Simulation summary

We ran r²SCAN with HSE06 band edges on the $\mathrm{N_{O}}$ defect in BaGeTeO$_6$ in No. 149 and found that its (+/0) thermodynamic transition level above the valence band edge is 1.40 eV, its (+/0) thermodynamic transition level below the conduction band edge is 3.63 eV, its (0/−) thermodynamic transition level above the valence band edge is 2.98 eV and its (0/−) thermodynamic transition level below the conduction band edge is 2.04 eV. When the $\mathrm{N_{O}}$-$\mathrm{Ca_{Al}}$ complex in alpha-Al$_2$O$_3$ in No. 167 is calculated with DFT-r2SCAN (remark: Ca_Al–N_O(+5) may not be converged; Ca_Al–N_O(+4) can rearrange into a lower defect; Ca_Al–N_O(+4) may not be converged; the host may rearrange around Ca_Al–N_O(+4)), the (5+/4+) thermodynamic transition level above the valence band edge is -0.77 eV. When the $\mathrm{v_{Ag}}$ defect in AgCuHgGeS$_4$ in No. 82 is calculated with DFT-HSE06, the (0/−) thermodynamic transition level above the valence band edge is 0.04 eV and the (0/−) thermodynamic transition level below the conduction band edge is 0.99 eV. We ran r²SCAN with HSE06 band edges on the $\mathrm{Mn_{Ta}}$ defect in Bi$_3$TaO$_7$ in No. 2 (crystallographic site 1b, atomic coordinates (0, 0, 0.5)) (remark: further charges may be stable) and found that its (+/−) thermodynamic transition level above the valence band edge is 0.40 eV, its (+/−) thermodynamic transition level below the conduction band edge is 3.32 eV, its (−/2−) thermodynamic transition level above the valence band edge is 1.95 eV, its (−/2−) thermodynamic transition level below the conduction band edge is 1.78 eV, its (2−/3−) thermodynamic transition level above the valence band edge is 2.68 eV and its (2−/3−) thermodynamic transition level below the conduction band edge is 1.04 eV. We ran DFT-HSE06 on Zn on Te's site in Zn2Te3O8 in C2/c (site 4e at 0 0.87 0.25) and found that its (−/2−) thermodynamic transition level above the valence band edge is 1.51 eV and its (−/2−) thermodynamic transition level below the conduction band edge is 3.24 eV. When the $\mathrm{P_{Ga}}$ defect in luzonite-type In$_{0.25}$Ga$_{0.75}$P in No. 215 is calculated with r²SCAN with HSE06 band edges, the (2+/+) thermodynamic transition level above the valence band edge is 0.94 eV, the (2+/+) thermodynamic transition level below the conduction band edge is 1.11 eV, the (+/0) thermodynamic transition level above the valence band edge is 1.20 eV, the (+/0) thermodynamic transition level below the conduction band edge is 0.85 eV, the (0/−) thermodynamic transition level above the valence band edge is 1.66 eV and the (0/−) thermodynamic transition level below the conduction band edge is 0.38 eV. When the $\mathrm{H_{i}}$ defect in Ga$_2$GeTe in No. 122 is calculated with DD-RSH-CAM, the (+/−) thermodynamic transition level above the valence band edge is 0.62 eV and the (+/−) thermodynamic transition level below the conduction band edge is 0.64 eV. We ran r²SCAN with HSE06 band edges on As on Si's site in chalcopyrite MgSiP2 in I-42d and found that its (+/0) thermodynamic transition level above the valence band edge is 1.65 eV and its (+/0) thermodynamic transition level below the conduction band edge is 0.35 eV.